Simulation summary

| compound | space group | functional | bulk modulus [GPa] |
|---|---|---|---|
| FePt5 | Cmmm | EAM (force field) | 282 |
| GeSi10C | P3m1 | SOGGA | 98 |
| ordered Ba0.75Ca0.25S | Cmmm | PET-OMAD-S (machine-learned potential) | 49 |
| antiperovskite SnBa3O | Pm-3m | DFT (PBEsol) | 42 |